Simulation summary

At the HSE12s level, Nb2V3Al (R-3m) shows a computed band gap of 0.00 eV.